## PtTiGa in P63/mmc
PBEsol+DMFT results
largest lasting moment of a d shell in the paramagnet: 0.329 μB
largest instantaneous moment of a d shell: 1.678 μB
mass enhancement of the quasiparticles: 1.239

## SrRhSi₆ in #123, with the lattice vectors of SrRhAl₆
PBEsol+DMFT results
largest lasting moment of a d shell in the paramagnet: 0.028 μB
largest instantaneous moment of a d shell: 1.139 μB
mass enhancement of the quasiparticles: 1.006

## SnNiSb in #216
PBEsol+DMFT results
largest lasting moment of a d shell in the paramagnet: 0.062 μB
largest instantaneous moment of a d shell: 0.959 μB
mass enhancement of the quasiparticles: 1.138

## Al₃TiRh₄ in #123
PBEsol+DMFT results
largest lasting moment of a d shell in the paramagnet: 0.082 μB
largest instantaneous moment of a d shell: 1.515 μB
mass enhancement of the quasiparticles: 1.121

## TiVGe in I4/mmm, +0.5% uniaxial strain along [100]
PBEsol+DMFT results
largest lasting moment of a d shell in the paramagnet: 0.182 μB
largest instantaneous moment of a d shell: 1.852 μB
mass enhancement of the quasiparticles: 1.242

## Pt2Mo-type MoNi₂
PBEsol+DMFT results
largest lasting moment of a d shell in the paramagnet: 0.074 μB
largest instantaneous moment of a d shell: 1.776 μB
mass enhancement of the quasiparticles: 1.300

## MnAl in Cmcm
PBEsol+DMFT results
largest lasting moment of a d shell in the paramagnet: 2.786 μB
largest instantaneous moment of a d shell: 3.138 μB

## SrPdPt2O6 in Cmmm
PBEsol+DMFT results
largest lasting moment of a d shell in the paramagnet: 0.000 μB
largest instantaneous moment of a d shell: 0.847 μB

## CdNi₂Si₂ in #139
PBEsol+DMFT results
largest lasting moment of a d shell in the paramagnet: 0.037 μB
largest instantaneous moment of a d shell: 0.952 μB
mass enhancement of the quasiparticles: 1.117

## Mg4RhAg in P4/mmm
PBEsol+DMFT results
largest lasting moment of a d shell in the paramagnet: 0.039 μB
largest instantaneous moment of a d shell: 0.932 μB
mass enhancement of the quasiparticles: 1.024

## CrB3 in R-3m, on the lattice of ReB3
PBEsol+DMFT results
largest lasting moment of a d shell in the paramagnet: 0.372 μB
largest instantaneous moment of a d shell: 1.997 μB

## Mg₃Ni₅PdSb₃ in #44
PBEsol+DMFT results
largest lasting moment of a d shell in the paramagnet: 0.042 μB
largest instantaneous moment of a d shell: 0.865 μB
mass enhancement of the quasiparticles: 1.193

## FeTe₅ in #12
PBEsol+DMFT results
largest lasting moment of a d shell in the paramagnet: 2.144 μB
largest instantaneous moment of a d shell: 2.380 μB

## BaNiPF in #129
PBEsol+DMFT results
largest lasting moment of a d shell in the paramagnet: 0.019 μB
largest instantaneous moment of a d shell: 0.917 μB
mass enhancement of the quasiparticles: 1.115

## Ti₂Ge₃C₅ in #160, with the lattice vectors of Ti₂Si₃C₅
PBEsol+DMFT results
largest lasting moment of a d shell in the paramagnet: 0.052 μB
largest instantaneous moment of a d shell: 1.477 μB

## SrRu2SiAs in I4mm
PBEsol+DMFT results
largest lasting moment of a d shell in the paramagnet: 0.069 μB
largest instantaneous moment of a d shell: 1.420 μB
mass enhancement of the quasiparticles: 1.111

## CrCuTe₄ in #10, (100) plane strained biaxially by +3%
PBEsol+DMFT results
largest lasting moment of a d shell in the paramagnet: 3.488 μB
largest instantaneous moment of a d shell: 3.689 μB

## NaNb₃O₈ in #15
PBEsol+DMFT results
largest lasting moment of a d shell in the paramagnet: 0.024 μB
largest instantaneous moment of a d shell: 1.363 μB

## CuNiIn3 in P3m1
PBEsol+DMFT results
largest lasting moment of a d shell in the paramagnet: 0.000 μB
largest instantaneous moment of a d shell: 0.933 μB
mass enhancement of the quasiparticles: 1.081

## CrIrAu₂ in #123
PBEsol+DMFT results
largest lasting moment of a d shell in the paramagnet: 3.894 μB
largest instantaneous moment of a d shell: 4.060 μB

## Mo₂Ge in #164
PBEsol+DMFT results
largest lasting moment of a d shell in the paramagnet: 0.099 μB
largest instantaneous moment of a d shell: 1.744 μB
mass enhancement of the quasiparticles: 1.112

## VW₂ in #139, [001]–[110] shear strain: +4.5%
PBEsol+DMFT results
largest lasting moment of a d shell in the paramagnet: 0.071 μB
largest instantaneous moment of a d shell: 1.780 μB
mass enhancement of the quasiparticles: 1.079

## hexagonal CrSi₂, at p = 10 GPa
PBEsol+DMFT results
largest lasting moment of a d shell in the paramagnet: 0.000 μB
largest instantaneous moment of a d shell: 1.786 μB

## NiPtBi₂ in #164
PBEsol+DMFT results
largest lasting moment of a d shell in the paramagnet: 0.094 μB
largest instantaneous moment of a d shell: 0.972 μB
mass enhancement of the quasiparticles: 1.210